Computed values

| crystal | space group | case | theory | remark | result | measured |
|---|---|---|---|---|---|---|
| Rb₃WO₃F₃ | R3 | - | optB88-vdW | without LO-TO splitting | highest optical phonon frequency at Γ 890 cm⁻¹ | - |
| Rb₂KTlI₄ | P2/m | -2.4% strain applied along the [100] axis | HSE06 | - | calculated Eg^dir 4.284 eV | - |
| Na₃In₃SeS₅ | P31m | under an applied pressure of 1 GPa | HSE06 | without LO-TO splitting | highest optical phonon frequency at Γ 289 cm⁻¹ | - |
| LiSr₂AsO | P4/mmm | - | SG4 | - | bulk modulus K 56 GPa | - |
| ScAgGa | P-6m2 | -0.75% uniaxial strain along [1-100] | rSCAN | - | volume per atom 18 Å³/atom | - |
| BeZn₂Te₃ | P3m1 | under an applied pressure of 1.5 GPa | HSE06 | - | unit-cell edge length a 4.185 Å; lattice parameter c 10.30 Å; mass per unit volume 5.556 g/cm^3; mean NN distance 2.525 Å; minimum first-shell distance around Te 2.415 Å; longest Te bond length in the first coordination shell 2.628 Å | - |
| Mg2Al2S2Se3 | P-3m1 | - | HSEsol | - | calculated bandgap 2.3 eV | - |
| Nb2WSi6 | C222 | - | PBEsol | - | resistivity ρ at 300 K 41 uOhm cm | - |
| ZnCdSn₃O₈ | Cm | +0.5% strain applied along the [010] axis | PBEsol | doubtful | one-third of the trace of the high-frequency dielectric tensor 4.471; long-wavelength index of refraction (isotropic average) 2.115 | - |
| RbK3Tl2I6 | C2 | - | SOGGA | - | E_f -1.3 eV atom⁻¹ | - |
| YZrSb | P4/nmm | - | PET-MAD-S 1.6 (machine-learned potential) | - | softest optical mode frequency at q = 0 (negative if unstable) 80.65 cm⁻¹ | - |
| HfCo₃ | Pm3̄m | at the lattice parameters of HfIr₃ | PBEsol | without LO-TO splitting | highest optical phonon frequency at Γ 151 cm⁻¹ | - |
| Ti₂Cr | Cmcm | under an applied pressure of 8 GPa | HSE06 | - | calculated bandgap 0.0 eV | - |
| Ta2O5 | Cmmm | +3% shear strain between [001] and [100] | r2SCAN | - | softest optical mode frequency at q = 0 (negative if unstable) -33.63 cm⁻¹; one-third of the trace of the high-frequency dielectric tensor 4.889; long-wavelength index of refraction (isotropic average) 2.211 | unstrained Ta2O5 (phase not stated): electronic permittivity 4.84 (from refractive index squared), refractive index 2.28 (at 400 nm) |
| KAuCdS₂ | P2/c | - | r2SCAN | - | calculated Eg^dir 2.817 eV | - |
| FrNa₂AsSe₄ | I4̄2m | - | r²SCAN+D3(BJ) | - | me* 0.76 m0 | - |